Simulation summary

a bilayer of H-WSTe (S-W-Te from the bottom) on H-WSTe (Te-W-S from the bottom) sliding from AbA BcB to AbA CaC stacking, sites lettered from the bottom, anions in capitals | rev-vdW-DF2 (remark: not checked against measurements; sensitive to the choice of valence shells) | energy of a shear domain wall (Frenkel-Kontorova model): 1.004 eV/nm | energy of a tensile domain wall (Frenkel-Kontorova model): 1.557 eV/nm | width of a tensile domain wall (Frenkel-Kontorova model): 6.02 nm